DFT results

* P4S10 (P-1), (101) surface: r2SCAN+D4 specific surface energy 0.10 J/m^2
* GeS₂Tl (Pnma): r2SCAN+rVV10 calculated band-gap energy 1.72 eV
* BFe₂Ni (I4̄): r2SCAN incompressibility 217 GPa
* CaAg2Te2 (P-3m1): r2SCAN+rVV10 G-modulus 16 GPa, tensile modulus 44 GPa
* rock-salt CTi (Fm3̄m), type: zinc blende: the relaxation of a second structure type (r2SCAN) ΔV/V_initial (initial phase → zinc blende) 29.6 %, calculated Kohn–Sham gap change on transformation to the zincblende phase 0.70 eV
* Co2B (I4/mcm), (001) surface: r2SCAN specific surface energy 2.79 J/m^2
* beta-Mn₂O₇V₂ (C2/m): the RPA on the spins' coupling (on r2SCAN+U's orbitals) (remark: too small to rank the orders) FM stabilisation energy in the random-phase approximation (RPA) -1 meV per magnetic atom
* H₅Li₄Ru (I4/m): r2SCAN heat of formation -0.44 eV atom⁻¹
* chalcopyrite MgP₂Si (I4̄2d): r2SCAN+rVV10 incompressibility 80 GPa
* Al4HfO8 (C2/m): r2SCAN theoretical density 4.94 g/cm³, energy relative to the most stable decomposition products 64 meV/atom, cohesive energy 6.70 eV atom⁻¹
* HfMoN₂ (P6₃/mmc): HSE06 heat of formation -0.83 eV atom⁻¹
* (101̄0)-oriented ordered Na₀.₇₅Li₀.₂₅S surface (P6̄m2): r2SCAN+rVV10 specific surface energy 0.39 J/m^2